{"formula": "amorphous SiO₂ slab with 4.1 Si-bound CH₃ groups per nm² of surface", "case": "etch step (*O)3Si(CH3) + HF(g) + NH3(g) → (*O)2SiF(CH3) + *OH + NH3(g) (HF breaking the Si-O back bond, with NH3 as the proton's relay), Si site, reactant r(Si-O) = 1.62, 1.64, 1.67 Å and r(Si-C) = 1.85 Å, rupture of the 1.62 Å bond, A_cell = 1.45 nm²", "xc": "HSE06-D3(BJ)//r2SCAN+rVV10 with a CCSD(T) cluster correction", "remark": "r2SCAN+rVV10 missed its lab check on barriers; may include the release of crowding strain; one patch of a glass that a learned potential made; one site of one small amorphous model", "activation barrier (from the adsorbed state) [eV]": 0.69, "transition-state energy (relative to the separated reactants) [eV]": -0.27, "reverse barrier (from the adsorbed products) [eV]": 0.27}
{"formula": "otherwise bare Si(001)-(2×1)", "case": "reaction CH3* → CH2* + H* (decomposition of an adsorbed fragment; the group's H moves to a surface Si atom that is two bonds from its site, and its C atom bonds to a surface Si atom that is bonded to its site) at the two atoms of one dimer (Si-CH3 and Si-H), A = 2.36 nm² per surface cell", "xc": "rev-vdW-DF2//r2SCAN+rVV10", "remark": "r2SCAN+rVV10 missed its lab check on barriers; a bare dimer is flat rather than buckled in some state; a state with two lone dangling bonds may have a lower, spin-polarized form", "activation barrier [eV]": 2.11, "reverse barrier [eV]": 1.54}